Task: estimate the r2SCAN+rVV10 result for HBr on the Cu(100) surface with a c(2×2) layer of Cl adatoms at fourfold hollow sites, 0.5 ML (coverage 0.99 per nm², intact).
Answer: d_min(H···Cl) for Br-H···Cl hydrogen bonds donated by the adsorbate 2.53 Å and largest change in Br-H bond length on adsorption 0.006 Å

Task: estimate the HSE06 result for a vacancy–Mn defect pair (V_N–Mn_Ga) in hexagonal gallium mononitride (charge +2, spin 3/2, about Cs symmetry, nucleus: Mn with 3 N at 1.90 to 1.91 Å, part of the defect and with the most spin) (remark: may be spin-contaminated).
Answer: spin-up minus spin-down electron count in the atom's Voronoi cell 3.711 electrons, s-orbital spin population in the atom's PAW sphere 0.044 electrons, p contribution to the site's PAW-sphere spin magnetisation 0.030 electrons and N_d↑ − N_d↓ in the atom's PAW sphere 3.582 electrons

Q: What does rev-vdW-DF2 give for a bilayer of WSiGeN4 (N-Ge-N-W-N-Si-N from the bottom) on WSiGeN4 (N-Si-N-W-N-Ge-N from the bottom) in AbBcBbA BaAcAaB stacking (sites lettered from the bottom, anions in capitals) (remark: not checked against measurements)?
A: The energy of the valence band top measured from the vacuum level above is -5.082 eV and the CBM vs. vacuum (top surface) is -3.546 eV.

Task: estimate the HSE06 result for a Ge vacancy near the interface of SiO2 on Ge(001) (4.9 Å into the Ge from interface 1, at a site bonded to 4 Ge) (remark: one site in one model; one charge is only metastable; not converged with the cell's size; this method missed its lab check).
Answer: charge transition level above the Ge VBM for -2 → -3, at the fixed geometry of the initial charge state 0.81 eV, E_relax after vertical transition (-2 → -3) 0.12 eV, charge transition level above the Ge VBM for -3 → -2, at the fixed geometry of the initial charge state 0.64 eV, E_relax after vertical transition (-3 → -2) 0.06 eV and configuration coordinate displacement ΔQ for the -2/-3 transition 2.0 amu^½ Å

Q: What does r2SCAN+rVV10 give for one H2O molecule in glassy TiSi2O6 (at one cell's bottleneck, in a ring of 4 Ti, 6 Si and 10 O atoms, centred 2.05 Å from the nearest atom of the undisturbed glass, closest contact H to O 1.82 Å) (remark: not checked against measurements; a learned potential made the glass; a lower path may be missing)?
A: The E_a for permeation (highest transition state on the easiest route through the glass vs. the free gas) is 0.05 eV, the E_TS − E_min for diffusion (TS: highest point of the easiest path through the glass, min: lowest-energy site) is 1.18 eV and the zero-point contribution to the permeation barrier is 0.11 eV.

Q: What does PBEsol give for a freestanding 1.13 nm (111) film of platinum in Fm-3m (5 atomic layers, with 7.5 F atoms/nm² adsorbed in an ordered layer on the top face)?
A: The adsorption height of F relative to the highest film atom is 1.93 Å and the shortest F–Pt adsorbate–substrate distance is 1.93 Å.

Task: estimate the LAK on r2SCAN geometries result for an H atom (neighbours Zn at 1.56 Å (which has 2 O), Zn at 1.99 Å (4 O); nearest O at 2.50 and 2.64 Å) at an O vacancy with one H 2.5 Å away (charge 0; as H on metal; the missing O was bonded to 1 Ga and 2 Zn; the metals nearest to the vacant site are Ga at 1.7 Å, Zn at 1.8 Å, Zn at 2.2 Å, Ga at 3.5 Å and Zn at 3.6 Å) in InGaZnO4 (amorphous, low density, 5.24 g/cm³) (remark: a learned potential made the glass; this form is never the stable one in HSE06).
Answer: s-orbital spin population in the atom's PAW sphere 0.019 electrons

Task: estimate the optB88-vdW on rev-vdW-DF2 geometries result for an ordered monolayer of the carboxylic acid C7HF5O2 (R-COOH → RCOO* + H*, R = pentafluorophenyl, H* on a surface anion) on uncovered (10-10) surface of hexagonal wurtzite-type ZnO (2.39 molecules per nm², 2 per cell) (remark: not checked against measurements).
Answer: per-molecule reaction energy ΔE_r (from the uncoated surface and gaseous reactant, ΔE_r < 0 favorable) -3.05 eV

Task: estimate the r²SCAN result for one impact of a neutral 5 eV Cl atom on freely suspended single-layer graphene (incident along the normal, aimed at a point 0.1 Å from the highest C atom, on a line that passes 0.10 Å from C at the top and 1.36 Å from C at the top, slab at 0 K, at the moment of the greatest force on the projectile) (remark: not checked against measurements; one trajectory, not a mean).
Answer: potential energy with respect to the substrate at rest and the projectile at infinite separation 2.91 eV

Q: What does PBEsol on r2SCAN geometries give for dipalladium silicide in P-62m?
A: The formation energy from the elements is -0.76 eV/atom.
In the lab, Pd2Si (P-62m) shows a formation enthalpy of -240 kJ/mol (298 K).

Q: What does r2SCAN+rVV10 give for single Ca atom on suspended 1H-MoS2 monolayer with three S-column vacancies surrounding a single ring (where it lands, in a periodic sheet of 75 atoms)?
A: The highest occupied level relative to vacuum on the atom side is -4.97 eV and the E_LUMO vs. vacuum level on the side with the atom is -4.30 eV.

Task: estimate the r2SCAN+rVV10//rev-vdW-DF2 result for the bond-breaking step MoO2Cl2* → MoOCl2* + O* on silicon-precovered molybdenum (321), 5.4 Si nm⁻² (1.11 nm² cell) (remark: the same calculation in rev-vdW-DF2 missed its lab check on clean surfaces' barriers).
Answer: E_TS − E(gas-phase reactant) -3.93 eV and E_TS(covered) − E_TS(clean), both relative to the gas phase 2.63 eV